First-principles data

* gas-phase ion-pair formation e⁻ + Hf(NMe2)2(OH)2 → Hf(NMe2)(OH)2⁺ + NMe2⁻ + e⁻: ωB97M-V//ωB97X-D3(BJ) (remark: not checked against measurements) thermochemical threshold E_th(0 K) 9.45 eV
* gas-phase dissociative electron attachment e⁻ + GeH(OMe)3 → Ge(OMe)3⁻ + H: B2GP-PLYP-D3(BJ)//ωB97X-D3(BJ) (remark: not checked against measurements) thermochemical threshold E_th(0 K) 0.95 eV
* gas-phase reaction e + Hf(NCO) → NCO⁺ + Hf + 2e: PBE0-D3(BJ)//ωB97X-D3(BJ) (remark: not checked against measurements; an atom's spin-orbit lowering may be too small) thermochemical threshold E_th(0 K) 16.96 eV
* gas-phase dissociative electron attachment e⁻ + SiCl2(NMe3) → SiCl2⁻ + NMe3: ωB97M-V//ωB97X-D3(BJ) (remark: not checked against measurements) thermochemical threshold E_th(0 K) 0.08 eV